Simulation summary

Calculations on Ga₂AlN₃ (space group #164) with DFT (PBEsol) yield a lowest optical phonon at the zone centre (negative if imaginary) of 139.6 cm⁻¹, a mean lattice thermal conductivity at 300 K of 11.70 W/(m K), a lattice thermal conductivity across the c axis at 300 K of 11.97 W/(m K), a lattice thermal conductivity along the c axis at 300 K of 11.18 W/(m K) and a mean lattice thermal conductivity at 300 K with a single isotope of each element of 11.76 W/(m K). Calculations on SiSn (space group R-3m) (-0.5% uniaxial strain along [0001]) with MACE-MPA-0 (machine-learned potential) yield an energy relative to the unstrained cell of 0.177 meV/atom and a uniaxial stress, positive in tension of -0.422 GPa. With HLE17, we obtain for KBa2BiO5 (space group Immm) (-1% biaxial strain in the (010) plane) a theoretical band gap of 1.9 eV. With r2SCAN+SOC, we obtain for LaBiRuAlO6 (space group R3) a net moment of 0.1 μB/atom. With DFT (PBEsol), we obtain for CsBa2O6At (space group R-3) (on the lattice of RbBa2O6At) a lowest optical phonon at the zone centre (negative if imaginary) of 70.44 cm⁻¹, a mean electronic relative permittivity of 4.169, a long-wavelength refractive index (mean over directions) of 2.042 and a birefringence (extraordinary less ordinary index) of -0.032. With HSE06 hybrid DFT, we obtain for Mo₂VN₃ (space group #38) a density of states within about 0.2 eV of the Fermi level of 0.393 states/eV per atom. With DFT (PBEsol), we obtain for Au₄Li (space group #139) a volume of 16 Å³/atom. Calculations on TaGa2Al (space group I4/mmm) with PET-OMat-S (machine-learned potential) yield a shear modulus (Hill average) of 83.87 GPa, a Young's modulus (Hill average) of 207.0 GPa, an elastic constant C11 of 221.1 GPa, an elastic constant C12 of 95.48 GPa, an elastic constant C13 of 75.30 GPa and an elastic constant C33 of 232.5 GPa. Calculations on In₂SnS (space group #122) with HSE06 hybrid DFT yield an energy of formation of -0.2 eV/atom. With DFT (PBEsol), we obtain for FrYSe₂ (space group #166) (+1.6% uniaxial strain along [11-20]) (remark: without LO-TO splitting) a top optical phonon of 198 cm-1. Calculations on Pd₂AgZn (space group #225) (at 4 GPa) with r2SCAN meta-GGA yield a lattice constant a of 6.168 Å, a density of 10.93 g/cm³, a mean distance to the nearest neighbour of 2.671 Å, a shortest distance from Pd to its first shell of neighbours of 2.671 Å, a longest distance from Pd to its first shell of neighbours of 2.671 Å and a change in volume of -2.494 %. Calculations on Ca₂Ni₃Au (space group #166) with HSE06 hybrid DFT yield an elastic constant C33 of 155.3 GPa, an elastic constant C44 of 37.22 GPa, a Poisson's ratio (Hill average) of 0.310, a longitudinal speed of sound in a polycrystal of 4.428 km/s, a transverse speed of sound in a polycrystal of 2.322 km/s and an elastic Debye temperature of 302.2 K.